DFT results

Compound	Symmetry	System	Functional	Remark	Result
amorphous Si₃₆O₇₅H₆ cell representing SiO₂ with one OH per six silicon atoms	-	reaction Si-O + HBr → Si-Br + H-O of one molecule with one Si-O bond, one typical bond, r = 1.59 Å, θ(Si–O–Si) = 172°, nearest neighbors of attacked Si: 4 O, of leaving O: 2 Si	r2SCAN+rVV10	the glass is a bond-switching model; rough, as the saddle's unstable mode wasn't resolved; the attacked bond doesn't fully break	zero-point correction to ETS, with the free gas and the empty glass as reference 0.14 eV
amorphous indium zinc oxide with an atomic In:Zn ratio of 2:1	-	O atom (bonded to 3 In at 2.15 to 2.19 Å), quenched structure 7, no defects	DFT-r2SCAN	such values missed their lab check; a learned potential made the glass	C_Q(¹⁷O) 2.98 MHz; quadrupolar asymmetry parameter ηQ 0.57
4H-SiC	-	Be-on-Si substitution next to F at an interstitial site, 4H polytype, charge -1, C1 symmetry, local vibrational mode: the 2nd highest of 5	HSE06 at r2SCAN's lattice	may lie within the host's longitudinal optical band	harmonic frequency ω 983 cm-1
loss of one H atom from adsorbed HCHO to the Mo(110) surface, leaving HCO* and H*, at a N(CH₃)₂ precoverage of 4.5 per nm²	-	slab cell with a surface area of 1.12 nm²	r2SCAN+rVV10//rev-vdW-DF2	the same calculation in rev-vdW-DF2 missed its lab check on clean surfaces' barriers; the layer rearranges into a higher form than its reference, and a lower one may exist	activation energy (Ea) relative to the adsorbed reactant state 0.53 eV; reverse reaction barrier with respect to separately adsorbed products 1.22 eV; TS energy shift, covered minus clean surface, gas-referenced 0.64 eV
zinc-blende GaP	F-43m	Te on P's site next to a vacancy of Ga, charge +1, spin 3/2, about C3v symmetry, nucleus: P with 4 Ga at 2.36 Å, 3.79 Å from the atom with the most spin, mean of 6 alike	PBEsol on HSE06 geometries	the ground state is unsure; not a gapped ground state in this method	N↑ − N↓ in the atom's Voronoi cell 0.049 electrons
TaC	Fm-3m	In migration by the vacancy mechanism, on C's site, paired with a vacancy of C	DFT-r2SCAN	this method missed its lab check	Ea for diffusion at constant cv 2.89 eV
amorphous gallium zinc oxide with an atomic Ga:Zn ratio of 1:1	-	O atom (neighbours Ga at 1.81 Å (which has 4 O), Zn at 1.87 Å (4 O), Zn at 2.07 Å (5 O); 2.63 Å from the defect) at an O vacancy (charge +2; the missing O was bonded to 2 Ga and 2 Zn; nearest metals Ga at 2.2 Å, Zn at 2.4 Å, Zn at 2.5 Å, Ga at 2.6 Å and Ga at 3.2 Å)	r2SCAN with half a core hole	such values missed their lab check; a learned potential made the glass	O K-edge absorption onset shift relative to the same atom without the defect -0.71 eV; defect-induced shift of the same atom's O K-edge absorption centroid -0.25 eV
V_N near the a-Al₂O₃/a-Si₃N₄ interface	-	a-Si₃N₄ side, 3.1 Å from interface 2, site with 3 Si nearest neighbors	DFT-HSE06	one site in one model	spin-only total magnetic moment of the supercell, charge state 0 1 μ_B; R_min(Si-Si) across the vacancy (charge 0) 2.53 Å; peak single-atom spin from Hirshfeld population analysis, on Si, in the 0 charge state 0.29 μ_B
first transition state in the aqueous cleavage of the Ge-F bond of Ge(OH)3-F by HF	-	3 further explicit waters, etchant at 1 mol/L, associative path; at this point: Ge-F forms and H transfer	ωB97M-V/SMD//B3LYP-D4	-	Ge-F WBO (bond to leaving group) 0.58; q_IAO(central Ge) 1.82 e; q_IAO(leaving F) -0.60 e; Wiberg bond index of the forming Ge–F bond 0.15
Si(GeH₃)(OH)₂–GeH₃ + H2O (aqueous Si–Ge cleavage, SiGe cluster model)	-	no extra explicit waters, [etchant] = 1 mol/L, direct path with no adduct formed	r2SCAN-D4/SMD//B3LYP-D4	this method missed its lab check	free energy of the pre-reaction complex with respect to the isolated reactants at 25 °C 2.6 kJ mol⁻¹; ΔG‡ relative to separated reactants (Si-O forming, Si-Ge breaking, H transfer, 25 °C) 123.1 kJ mol⁻¹; Gibbs free energy change from the separated reactants to the product complex at 25 °C -85.9 kJ mol⁻¹
amorphous indium zinc oxide with an atomic In:Zn ratio of 5:1	-	O atom (bonded to 1 In and 3 Zn; 3.31 Å from the defect) at an O vacancy with one H 3.4 Å away (charge -1; as H on metal; the missing O was bonded to 3 In and 1 Zn; the metals nearest to the vacant site are In at 1.7 Å, In at 2.0 Å, In at 2.4 Å, In at 2.5 Å and Zn at 3.7 Å)	DFT-r2SCAN	not checked against measurements; a learned potential made the glass; the structure isn't a minimum in HSE06; it may ionize in a larger cell; metals trap two of the electrons, and in HSE06 such forms are almost never as stable as charge +1; without the cell's charged background, about 0.2 eV higher per unit of positive charge; with the core hole its sign may differ	initial-state O 1s binding energy relative to the average for oxygen in the defect-free film 0.17 eV; O 1s BE shift (initial state only, same atom, defective minus pristine) 0.15 eV
a single Ag adatom at an A step (with a square microfacet) of Au(111)	-	-	transition-state theory on PBEsol with r2SCAN+rVV10's prefactor	the same calculation in r2SCAN+rVV10 missed its lab check on barriers	downhill hop rate across the step edge, per path, 25 °C 2.6e+06 s⁻¹; downhill hop rate across the step edge, per path, 100 °C 3.8e+07 s⁻¹; downhill hop rate across the step edge, per path, 250 °C 7.9e+08 s⁻¹; downhill hop rate across the step edge, per path, 400 °C 4.2e+09 s⁻¹